Computed values

GaAs, Be dopant on a Ga site adjacent to a vacant As site, charge +1, spin 1/2, about Cs symmetry, nucleus: As with 4 Ga at 2.45 to 2.46 Å, 6.19 Å from the atom with the most spin | PBEsol on HSE06 geometries (remark: this charge is never the stable one) | quadrupole coupling constant e²qQ/h of ⁷⁵As: -5.08 MHz | atomic spin population (Voronoi partitioning): 0.013 electrons
Ta₂C (space group No. 164), vacancy-mediated migration of Ir, substitutional on the Ta site, paired with V_Ta | DFT (r2SCAN) (remark: not checked against measurements; the host rearranges differently round the pair and the lone vacancy) | solute–vacancy binding energy (positive = attractive): 0.69 eV
3R-like MoSi₂N₄ homobilayer with the stacking sequence AbBcBbA BcCaCcB, out-of-plane pressure of 8 GPa, stacking labeled bottom to top, anions in uppercase | optB86b-vdW (remark: not checked against measurements) | calculated band gap: 1.25 eV
wz-GaN:Be,Hf with 4.17% Be and 4.17% Hf as percentages of all cation sites, σ = 0, Ga₄₄Be₂Hf₂N₄₈ SQS (one configuration), homogeneous P reversal, wurtzite → h-BN-like → inverted wurtzite | HSE06 on r²SCAN+rVV10 geometries | calculated band gap (at the transition state): 2.70 eV
amorphous In-Ga-Zn-O (In:Ga:Zn = 1:3:6), O atom (bonded to 1 In, 1 Ga and 1 Zn; 2.82 Å from the defect) at an O vacancy holding two H (charge +2; as one H on metal and a hydroxyl; the missing O was bonded to 4 Zn; nearest metals Zn at 1.8 Å, Zn at 2.1 Å, Zn at 2.7 Å, Zn at 2.9 Å and Ga at 3.5 Å) | DFT (r2SCAN) (remark: such values missed their lab check; a learned potential made the glass) | electric quadrupole coupling constant C_Q of the O-17 nucleus: 5.06 MHz | asymmetry parameter of the nuclear quadrupole interaction: 0.12
Ni₂Al₃ (space group No. 164), vacancy-mediated migration of Ca, substitutional on the Al site, paired with V_Al | DFT (r2SCAN) | net atomic charge of Ca from Bader analysis, lowest-energy state: 1.37 e | magnetic moment of Ca in the lowest-energy state: 0 μ_B | ground-state relaxation volume: 1.0 Å³ | shortest Ca–Ni interatomic distance in the most stable configuration: 2.66 Å | shortest Ca–Al interatomic distance in the most stable configuration: 3.11 Å
initially bare Mo(100), then modified (added S: 7.6 per nm²), recoil ejection of Mo from the surface, kick along the outward normal to the Mo atom, which has 9 Mo-Mo and 4 Mo-S bonds to the surface and lies 1.25 Å below the highest atom, 0.79 nm² cell at 0 K | r²SCAN molecular dynamics (remark: not checked against measurements) | estimated outward kinetic energy of the ejected Mo atom after a recoil of 8.432 eV: 0.07 eV | estimated outward kinetic energy of the ejected Mo atom after a recoil of 8.896 eV: 0.50 eV | estimated outward kinetic energy of the ejected Mo atom after a recoil of 9.802 eV: 1.47 eV
MgO (space group Fm-3m), vanadium (V, which isn't a vacancy) on Mg's site, net spin 2 μB at charge +1 and 3 μB at charge 0 | DD-r²SCAN (remark: such values missed their lab check) | vertical photoluminescence energy for electron capture at charge +1: 2.68 eV | Franck-Condon photoionization energy for electron release from charge 0: 5.41 eV | vertical emission energy for radiative hole capture at charge state 0: 3.21 eV | vertical photoionization energy for hole emission from charge state +1: 5.94 eV
hydroxylated monoclinic HfO₂(1̄11) slab carrying 2.3 bridging and 2.3 terminal OH groups per square nanometer, gain peak (mostly the symmetric C-H stretch of CH3 bonded to C) in the infrared difference spectrum (after less before, reacting groups only, field normal to the surface, 20 cm-1 line width) of the step O-H* + AlEt3 → O-AlEt2* + C2H6, computational cell 1.3 nm² in area | r²SCAN+rVV10 (remark: such values missed their lab check in r2SCAN+rVV10; the product may have lower forms) | harm. freq.: 2973 cm-1
GaAlSb2 (space group P-4m2), As on Ga's site, an ordered alloy | DD-RSH-CAM | lower limit of the stable charge states: 0.00 e
InGaZnO₄ (space group No. 10), Ga on the Zn site adjacent to a vacant In site, ordered cation arrangement, at the In site with 6 O nearest neighbours, mean distance 2.19 Å, net magnetization 2 μB in charge state 0 and 1 μB in charge state -1 | DD-r²SCAN (remark: one charge is never the lowest (negative U); the same atoms are lower as another defect; such values missed their lab check) | ΔE_rel at q = 0, initial geometry q = -1: 1.31 eV | Huang–Rhys factor on the q = 0 potential energy surface, starting from the q = -1 structure: 44 | ħω_eff, charge state q = 0, along the 0/-1 configuration coordinate: 26 meV | ΔE_rel at q = -1, initial geometry q = 0: 1.46 eV | Huang–Rhys factor on the q = -1 potential energy surface, starting from the q = 0 structure: 43 | ħω_eff, charge state q = -1, along the 0/-1 configuration coordinate: 31 meV
VN (space group No. 187), vacancy-mediated migration of Ta, on the V sublattice, in a pair with one V vacancy | PBEsol on r²SCAN geometries (remark: the same calculation in r2SCAN missed its lab check) | activation energy for diffusion with a frozen-in vacancy concentration: 2.61 eV
V_O defect in amorphous In-Ga-Zn oxide, In/Ga/Zn = 3/1/1, S4 (168-atom structural model) | HISS (remark: a learned potential made the glass; not checked against measurements) | (+2/0) charge transition level below the conduction band minimum, between the most stable site of each charge state: -0.10 eV
Si(110):F with one F per top Si, etch step (*Si)(*SiF)SiF2 + Br(g) → (*Si)SiBrF2 + *SiF• (Br• breaking the Si-Si chain bond; once the site has reacted with 1 F2), periodic surface cell, 1.25 nm² in area | RPBE//r²SCAN+rVV10 (remark: not checked against measurements; without the halogen atom's spin-orbit coupling) | reaction energy with the separated reactants as the zero of energy: -0.43 eV
hydroxylated β-Ga2O3(010), with 5.8 terminal OH and 5.8 bridging OH per nm², surface Ga atom (bonded to 4 O, and to 2 O of the adsorbate; 1.9 Å below the adsorbate-free surface's top heavy atom) beside the adsorbed product of the step OH* + CF3COOH → O2CCF3* + H2O, coverage 0.73 per nm² | r²SCAN ΔSCF on r²SCAN+rVV10 geometries (remark: its lab check passed, but had no case like this; its calibration, in a metal, may not carry over; the product may have lower forms) | Ga 2p3/2 core-level binding energy (CLBE, from the surface's pre-adsorption vacuum level, aligned to one measured peak): 1122.74 eV
N replacing O near the interface of an amorphous HfO₂ layer on amorphous InGa₃Zn₂O₈, d = 0.6 Å from interface 1 into a-InGa₃Zn₂O₈, first shell 1 Ga / 1 Hf / 1 Zn | hybrid DFT (HSE06) (remark: one site in one model; a metastable level; the glass itself may hold the carrier; includes a wider rearrangement of the stack; not converged with the cell's size; an unsure charge correction; this method missed its lab check; includes rebonding) | vertical charge transition level above the VBM of amorphous InGa₃Zn₂O₈ (charge +5 → +4): 3.73 eV | Franck-Condon relaxation energy in charge state +4 after the vertical transition from +5: 1.06 eV | mass-weighted displacement ΔQ between charge states +5 and +4: 24.0 amu^½ Å